Relaxed structures from a DFT study of an O vacancy near the interface of SiO2 on the polar faces of Al0.25Ga0.75N

They can include metastable forms and reference structures, such as a clean host or a free molecule. Learned potentials proposed many of the starting structures, and made any amorphous part.

A periodic cell (Al40Ga118H12N150O145Si66, charge +1, net moment 1 μB), relaxed in HSE06:
531
Lattice="11.0371 11.4701 0 -11.9201 11.4701 0 0.8757 -0.6175 24.9292" pbc="T T T"
N 2.29 8.87 0.435
N -2.984 7.169 0.524
N -3.43 18.656 0.48
N 1.855 20.305 0.458
N -6.855 11.06 0.602
N 4.624 11.076 0.599
N -2.07 4.161 0.703
N 3.291 5.731 0.716
N 0.163 6.46 0.71
N -6.058 7.933 0.704
N 5.414 7.943 0.684
N -2.52 15.629 0.691
N 2.85 17.185 0.742
N -0.283 17.913 0.719
N -0.718 9.576 0.847
N 7.784 10.323 0.845
N 1.45 11.892 0.849
N -5.683 16.37 0.754
N 5.802 16.367 0.77
N -1.106 1.137 0.94
N 1.036 3.398 0.858
N -3.694 10.324 0.859
N -10.046 11.878 0.888
N -1.554 12.601 0.934
N -4.699 13.374 0.877
N 6.786 13.38 0.884
N 0.592 14.866 0.86
N -1.164 21.034 0.852
N -7.788 14.172 0.973
N 3.691 14.168 0.971
Ga -1.186 7.722 1.248
Ga -7.389 9.299 1.231
Ga 4.095 9.312 1.222
Ga -1.628 19.184 1.236
Ga -0.319 4.706 1.348
Ga -3.446 5.403 1.281
Ga 1.92 7.044 1.271
Ga -4.262 8.514 1.323
Ga 7.22 8.515 1.305
Al -10.427 10.061 1.299
Al 1.05 10.082 1.303
Ga -8.178 12.32 1.32
Ga 3.306 12.326 1.338
Ga -3.892 16.884 1.251
Ga 1.476 18.503 1.281
Ga -2.463 2.396 1.418
Ga 2.787 3.982 1.432
Al 5.017 6.18 1.378
Al 9.489 10.857 1.44
Ga -5.129 11.556 1.363
Ga 6.36 11.562 1.362
Ga -2.913 13.866 1.413
Ga 2.343 15.445 1.447
Ga -0.769 16.169 1.35
Al 4.576 17.645 1.395
Al 0.592 1.658 1.469
Al -1.996 10.858 1.452
Al 0.147 13.128 1.457
Ga -6.01 14.645 1.509
Ga 5.468 14.642 1.515
N -1.205 7.729 3.219
N -7.375 9.23 3.229
N 4.103 9.236 3.216
N 1.102 9.994 3.205
N -3.887 16.926 3.238
N -1.648 19.194 3.214
N 0.66 21.455 3.212
N 0.627 1.652 3.329
N -0.308 4.702 3.289
N -3.444 5.454 3.259
N 5.003 6.227 3.275
N 1.971 7.026 3.252
N -4.322 8.489 3.267
N 7.156 8.489 3.25
N -2.036 10.799 3.318
N 9.443 10.799 3.312
N -5.148 11.562 3.309
N 6.331 11.565 3.306
N -8.194 12.329 3.292
N 3.283 12.331 3.296
N 0.185 13.117 3.318
N -0.753 16.164 3.292
N 4.563 17.693 3.291
N 1.529 18.488 3.264
N 2.806 4.009 3.362
N -2.948 13.88 3.353
N 8.532 13.883 3.357
N -6.011 14.682 3.418
N 5.466 14.682 3.424
N 2.364 15.474 3.375
Ga 1.03 3.446 3.947
Ga -2.085 4.216 3.933
Al 3.261 5.758 3.909
Ga 0.164 6.49 3.879
Ga -2.967 7.228 3.902
Al -6.058 7.993 3.876
Al 5.421 7.994 3.861
Al 2.384 8.767 3.885
Ga -0.699 9.507 3.869
Ga -3.822 10.278 3.922
Ga 7.658 10.277 3.911
Ga -6.907 11.024 3.923
Ga 4.574 11.027 3.922
Ga -9.971 11.802 3.88
Ga 1.506 11.808 3.886
Ga -1.598 12.6 3.93
Ga 9.882 12.6 3.927
Ga -7.8 14.132 3.945
Ga -2.532 15.686 3.925
Al -5.602 16.453 3.918
Al 5.876 16.452 3.933
Al 2.818 17.227 3.92
Ga -0.278 17.956 3.877
Ga -3.41 18.697 3.889
Al 1.941 20.232 3.892
Ga -1.14 20.974 3.863
Ga -4.712 13.348 3.971
Ga 6.769 13.35 3.973
Ga 3.68 14.135 3.957
Ga 0.585 14.911 3.95
N 3.231 5.763 5.809
N 0.186 6.459 5.849
N -6.065 8.031 5.785
N 5.412 8.032 5.771
N 2.402 8.745 5.808
N -0.704 9.518 5.812
N -9.984 11.814 5.826
N 1.495 11.816 5.825
N -5.598 16.449 5.812
N 5.881 16.45 5.825
N 2.789 17.234 5.821
N -0.254 17.927 5.85
N -3.402 18.72 5.838
N 1.961 20.214 5.818
N -1.147 20.987 5.812
N 0.994 3.453 5.876
N -2.038 4.222 5.875
N -2.957 7.252 5.851
N -3.857 10.313 5.875
N 7.617 10.313 5.865
N -6.882 11.011 5.886
N 4.594 11.014 5.882
N -1.602 12.588 5.861
N 9.874 12.591 5.859
N -4.731 13.314 5.903
N 6.748 13.316 5.905
N -7.808 14.126 5.882
N 3.671 14.127 5.892
N 0.552 14.919 5.878
N -2.481 15.69 5.87
Al 1.927 6.988 6.42
Al 4.141 9.259 6.444
Ga -2.05 10.787 6.444
Ga 9.424 10.789 6.43
Al -0.739 16.172 6.449
Al 1.485 18.46 6.429
Ga -1.622 19.212 6.445
Ga 0.613 1.631 6.46
Ga 2.78 3.965 6.451
Al -0.296 4.704 6.452
Ga -3.401 5.47 6.52
Ga 5.01 6.253 6.494
Ga -1.177 7.748 6.458
Ga -4.306 8.511 6.499
Ga 7.172 8.511 6.486
Al -7.337 9.258 6.456
Ga 1.054 10.038 6.452
Al -5.156 11.561 6.482
Al 6.321 11.563 6.476
Ga -8.22 12.317 6.471
Ga 3.256 12.318 6.477
Ga 0.171 13.099 6.469
Ga -2.941 13.872 6.453
Ga 8.538 13.875 6.454
Ga -6.026 14.662 6.483
Ga 5.454 14.664 6.492
Ga 2.337 15.438 6.458
Ga -3.845 16.938 6.508
Ga 4.568 17.724 6.51
Ga 0.614 21.505 6.453
N -0.299 4.675 8.335
N 1.929 6.965 8.322
N -0.738 16.145 8.332
N 1.489 18.443 8.336
N 0.642 1.59 8.402
N 2.81 3.923 8.386
N -1.204 7.773 8.401
N 7.13 8.483 8.449
N -7.302 9.231 8.371
N 4.177 9.235 8.356
N 1.064 10.098 8.416
N -2.043 10.773 8.378
N 9.422 10.779 8.362
N -5.161 11.58 8.374
N 6.312 11.584 8.37
N -8.247 12.36 8.422
N 3.228 12.362 8.429
N 0.205 13.055 8.409
N -2.945 13.857 8.37
N 8.531 13.863 8.371
N -6.057 14.699 8.437
N 5.423 14.704 8.444
N 2.369 15.4 8.392
N -1.653 19.233 8.387
N 0.619 21.567 8.43
N -3.446 5.448 8.47
N 5.059 6.248 8.488
N -4.346 8.483 8.461
N -3.889 16.913 8.457
N 4.617 17.72 8.502
Ga 0.116 6.469 8.933
Ga 2.382 8.764 8.903
Al -7.804 14.149 8.935
Al 3.673 14.154 8.935
Ga -0.324 17.939 8.934
Ga 1.947 20.236 8.928
Ga 1.03 3.401 9.026
Ga -2.066 4.172 9.016
Ga 3.277 5.686 9.023
Ga -3.823 10.285 8.994
Ga 7.646 10.286 8.982
Ga -6.917 11.043 9.02
Ga 4.558 11.045 9.013
Al 1.511 11.847 9.03
Al -9.966 11.86 9.011
Ga -1.612 12.576 8.964
Ga 9.862 12.579 8.954
Ga -4.714 13.38 9.015
Ga 6.763 13.383 9.014
Ga 0.591 14.868 9.024
Ga -2.506 15.639 9.005
Ga 2.834 17.163 9.041
Ga -1.178 21.004 9.023
Ga -2.966 7.242 9.104
Al 5.42 8.008 9.138
Ga -0.709 9.54 9.06
Al -5.601 16.42 9.126
Al 5.877 16.427 9.14
Ga -3.414 18.705 9.088
Al -6.053 8.009 9.16
N 2.357 8.692 10.841
N -7.837 14.188 10.774
N 3.643 14.199 10.773
N -2.046 4.109 10.928
N 0.157 6.492 10.855
N -3.785 10.29 10.908
N 7.676 10.291 10.898
N -1.618 12.59 10.866
N 9.853 12.591 10.857
N -2.486 15.577 10.913
N -0.288 17.967 10.856
N 1.909 20.186 10.894
N 0.989 3.32 10.971
N 3.204 5.723 11.008
N -2.939 7.238 11.044
N -6.944 11.022 10.995
N 4.525 11.024 10.998
N -9.939 11.873 10.966
N 1.544 11.862 10.982
N -4.666 13.382 10.966
N 6.81 13.382 10.964
N 0.553 14.788 10.965
N 2.758 17.208 11.028
N -3.393 18.702 11.027
N -1.15 21.042 11.013
N -6.125 8.071 11.146
N 5.341 8.076 11.128
N -0.661 9.578 11.056
N -5.606 16.394 11.086
N 5.872 16.402 11.104
Al 1.877 6.955 11.162
Al 1.427 18.437 11.196
Ga 0.651 21.54 11.368
Al 0.54 1.555 11.531
Ga -0.282 4.681 11.516
Ga 1.16 10.052 11.506
Ga -2.05 10.835 11.526
Ga 9.408 10.841 11.507
Ga -5.129 11.579 11.508
Ga 6.341 11.582 11.507
Ga -8.114 12.456 11.482
Ga 3.354 12.468 11.472
Al 0.108 13.023 11.537
Al -2.899 13.842 11.533
Al 8.576 13.841 11.537
Ga -0.723 16.145 11.503
Ga 2.748 3.89 11.641
Al 3.944 9.334 11.643
Ga -6.102 14.544 11.571
Ga 5.379 14.552 11.567
Ga 2.304 15.367 11.644
Ga -3.318 5.407 11.668
Ga -1.146 7.739 11.732
Ga -4.253 8.54 11.678
Ga 7.215 8.536 11.657
Al -7.503 9.338 11.707
Ga -3.761 16.869 11.652
Ga -1.605 19.204 11.719
Ga 4.978 6.212 11.78
Ga 4.534 17.687 11.82
O -6.844 13.444 13.029
O 4.648 13.446 13.019
O 0.24 0.964 13.144
O 2.744 9.708 13.107
H 2.804 3.772 13.165
O -8.442 9.654 13.222
O -0.19 12.468 13.165
O -2.613 13.616 13.227
O 8.865 13.597 13.227
H 2.36 15.23 13.165
O -0.531 16.597 13.243
H -1.384 19.339 13.233
O -0.104 5.167 13.251
H -0.93 7.859 13.25
O -4.997 11.355 13.275
O 6.49 11.357 13.274
O -2.789 5.253 13.389
O -3.911 8.911 13.444
O 7.56 8.895 13.421
O -3.218 16.702 13.366
O 5.011 6.033 13.607
O -2.37 11.051 13.646
O 9.095 11.035 13.674
O 4.537 17.495 13.652
Si 9.863 12.549 13.918
Si -1.617 12.567 13.917
Si -3.94 10.411 14.004
Si 7.528 10.386 13.999
Si -1.398 5.233 14.191
Si -1.829 16.684 14.174
O 3.273 7.641 14.625
Si -6.701 13.693 14.644
Si 4.769 13.704 14.629
Si 3.044 9.224 14.663
Si -8.3 9.199 14.79
O -5.542 14.85 14.785
O 5.923 14.86 14.795
O 2.846 19.072 14.818
Si 4.168 6.321 14.944
O 4.43 9.967 14.953
Si 3.708 17.726 15.016
O 3.282 14.08 15.145
O -1.287 3.986 15.209
O 3.046 5.177 15.223
O -1.4 6.527 15.207
O -6.917 9.856 15.248
O -8.166 14.128 15.18
O -1.738 15.456 15.219
O 2.564 16.586 15.224
O -1.821 17.997 15.156
O -0.84 1.435 15.456
O 6.977 10.45 15.531
O -6.294 12.422 15.537
O 5.2 12.44 15.528
O -1.32 12.899 15.469
O -4.397 10.538 15.555
O 1.179 3.198 15.654
O 0.712 14.62 15.7
Si 2.709 3.709 15.813
O -9.528 9.541 15.805
O 1.905 9.48 15.799
Si 5.434 10.881 15.817
Si 2.247 15.122 15.815
O -3.722 5.526 15.942
O -4.17 17.044 15.886
Si -0.384 2.92 15.979
Si -5.938 10.908 15.96
Si -0.861 14.38 16.002
Si -4.802 15.532 16.061
Si 6.7 15.471 16.088
Si -2.536 6.614 16.332
O 5.068 6.57 16.313
Si -2.959 18.108 16.275
O -6.444 6.392 16.411
O 8.677 8.233 16.53
O -2.823 8.216 16.602
O -0.949 21.089 16.631
O -0.538 9.62 16.653
O 7.747 14.401 16.697
O -3.78 14.482 16.733
Si 0.98 9.28 17.113
Si 0.587 20.836 17.134
O 5.546 15.592 17.221
O -5.991 15.733 17.151
Si 9.534 9.35 17.347
O 4.984 10.56 17.336
O 2.938 3.796 17.39
Si -1.976 9.352 17.393
O 2.548 15.167 17.382
O -6.204 10.696 17.521
O -0.817 3.008 17.551
Si 5.606 5.765 17.648
O 8.64 10.679 17.634
O -1.304 14.478 17.573
O -2.829 10.69 17.717
Si 5.142 17.068 17.739
O -2.444 17.607 17.727
O -2.022 6.122 17.788
O 1.052 7.822 17.866
O 0.685 19.384 17.905
Si -2.37 2.891 18.04
Si -2.861 14.432 18.07
O 1.511 10.398 18.233
O -9.985 10.512 18.202
O -4.579 6.164 18.549
O 6.929 6.274 18.49
O 4.381 5.665 18.696
Si 3.171 4.583 18.75
Si 5.005 11.074 18.847
O 8.479 12.993 18.848
Si 2.634 15.962 18.759
O 3.968 16.88 18.83
O -1.959 20.365 18.846
Si -3.065 5.667 18.942
O -1.476 8.896 18.875
O -3.1 13.06 18.861
O 1.389 16.97 18.936
Si -3.476 17.241 18.917
O -2.886 4.063 19.044
Si 8.094 11.448 18.967
O 4.147 12.44 19.006
O 1.855 5.491 19.07
Si -6.314 10.974 19.099
Si -3.295 11.49 19.068
O -3.333 15.629 19.07
O 6.519 11.329 19.234
Si 1.312 6.989 19.258
O -7.172 12.345 19.283
Si 0.976 18.503 19.259
O -4.782 11.176 19.556
Si -10.149 11.071 19.72
O 3.531 3.401 19.772
O -6.945 9.662 19.836
O 4.354 9.85 19.765
Si 1.483 10.79 19.789
O 2.694 14.725 19.806
O 2.25 1.134 19.893
O 2.503 7.866 19.967
O 2.22 19.222 20.001
Si -8.209 13.301 20.103
Si 3.262 13.258 20.101
Si 10.052 9.829 20.176
O 11.271 10.879 20.154
O -2.593 6.343 20.325
O 0.053 6.859 20.277
Si -1.346 9.727 20.256
O 8.741 10.752 20.274
O -2.327 10.984 20.276
O 1.972 12.226 20.268
O -2.984 17.979 20.262
O -0.304 18.323 20.262
O 0.152 10.325 20.502
Si -8.164 9.048 20.718
Si 3.302 9.048 20.658
O -9.282 10.211 20.771
Si -1.695 18.585 21.042
Si -1.348 7.02 21.085
O -1.594 8.596 21.343
O -1.782 20.18 21.317
O 4.144 13.446 21.418
O -7.602 13.398 21.59
O -6.144 11.233 22.133
O 5.326 11.218 22.144
O 3.606 8.688 22.176
O -7.836 8.62 22.255
O -1.381 6.412 22.607
Si 4.875 12.674 22.619
O -1.826 17.93 22.551
Si -6.678 12.644 22.651
O 5.372 4.243 23.227
O 1.57 7.342 23.237
O -5.326 8.626 23.173
O 6.112 8.651 23.158
O 0.023 4.281 23.309
O 2.764 4.738 23.329
O 4.906 15.621 23.278
O -0.44 15.755 23.293
O 1.109 18.783 23.27
O -1.263 1.932 23.395
O -2.677 4.128 23.417
O -4.082 6.238 23.425
O 7.393 6.275 23.394
O -5.486 13.432 23.415
O -1.72 13.395 23.388
O 6.074 13.412 23.408
O -3.136 15.588 23.396
O 2.322 16.17 23.361
O 1.558 0.876 23.523
O 4.659 6.649 23.539
Ga -5.46 10.362 23.548
O 1.084 12.356 23.513
O -2.74 8.3 23.621
O 8.729 8.341 23.552
Si 2.703 8.408 23.564
O 2.082 9.928 23.58
O -1.145 10.336 23.616
Ga 6.04 10.383 23.564
O 10.349 10.354 23.638
O -3.712 10.882 23.573
O 7.778 10.91 23.576
O 4.255 18.058 23.557
Si 2.256 19.846 23.566
Ga 1.202 5.589 23.693
Si -2.526 6.712 23.721
O -9.451 9.867 23.675
O 3.653 12.261 23.684
Ga -4.898 15.208 23.74
Ga 0.759 17.039 23.696
Si -2.965 18.224 23.667
Si -1.252 3.471 23.82
Si 4.21 5.103 23.846
Si 6.146 7.251 23.842
O -7.784 12.126 23.79
Si -1.71 14.938 23.805
Ga 6.597 15.211 23.758
Ga -0.19 0.6 23.89
Si -5.325 7.23 23.86
Ga -0.659 12.056 23.89
Si 3.77 16.535 23.874
Si -2.612 9.837 24.019
Si 8.878 9.859 24.007
Si 2.294 11.471 24.03
Si -9.198 11.412 24.062
H 1.935 2.756 24.764
H 0.088 9.059 24.759
H -3.865 12.731 24.783
H 7.618 12.74 24.789
H 1.498 14.241 24.766
H -0.337 20.517 24.762
H -6.812 13.593 24.892
H 4.644 13.596 24.889
